When rhombohedral NiF3 (space group R-3c) is calculated with r2SCAN, the volume is 10.6 Å³/atom. When cubic BaLaGaTiO₆ (space group F4̄3m, cubic) is calculated with r²SCANh, the volume is 12.1 Å³/atom. We ran rev-vdW-DF2 on trigonal Tl₂ZnO₂ (thallium zinc oxide) (space group P3m1, trigonal) and found that its volume is 17.9 Å³/atom. When DyPaNi2B8 (space group Pmc21) is calculated with r2SCAN, the volume is 9.7 Å³/atom. We ran r²SCAN+rVV10 on NaVCl6 (space group C2/c) and found that its volume is 23.2 Å³/atom. When orthorhombic Cr₃O₈ (chromium oxide) (space group Cmmm, orthorhombic) is calculated with r2SCAN, the volume is 11.1 Å³/atom. When monoclinic MnCoSi₄ (manganese cobalt silicide) (space group C2/m, monoclinic) is calculated with r2SCAN, the volume is 12.4 Å³/atom. When hexagonal intermetallic Re₂OsIr (space group P6̄m2, hexagonal) is calculated with r2SCAN, the volume is 14.3 Å³/atom. We ran r²SCAN+rVV10 on In3Ir5S12 (space group C2/c) and found that its volume is 20.1 Å³/atom. When cubic Cs₂RbFeF₆ (cesium rubidium iron fluoride) (space group Fm3̄m, cubic) is calculated with r²SCAN+U, the volume is 19.6 Å³/atom. We ran r²SCAN+U on triclinic Mn₆Ti₅Ge₇O₃₀ (space group P1̄, triclinic) and found that its volume is 11.2 Å³/atom. We ran r²SCAN+rVV10 on tetragonal RbTlIn₂Se₄ (rubidium thallium indium selenide) (space group P4/nbm, tetragonal) and found that its volume is 28.7 Å³/atom.